First-principles data

* α-cristobalite SiO2(101) with 4.9 single silanols per nm², band of the rock of CH3 bonded to N (the 2nd highest in wavenumber of 3 such; 3 modes per cell) at the reacting site after the step B-O-H* + Hf(NMe2)4 → B-O-Hf(NMe2)3* + HNMe2 (earlier: BCl3 binds at O-H and loses Cl as HCl, then H2O replaces the grafted group's Cl with OH, releasing HCl (twice)), 1.6 nm² cell: rev-vdW-DF2 (remark: not checked against measurements; the product may have lower forms) IR intensity per cell from the dynamic dipole normal to the surface 2.9 km/mol